| Formula | Space group | Theory | Density [g/cm³] | Mean distance to the nearest neighbour [Å] | Lattice constant a [Å] | Mean distance from the Au site to its 8 nearest neighbours [Å] | measured |
|---|---|---|---|---|---|---|---|
| AuCu | Pm-3m | r2SCAN | 14.89 | 2.662 | 3.074 | 2.662 | AuCu (tetra-auricupride, P4/mmm): density = 15.03 g/cm³ |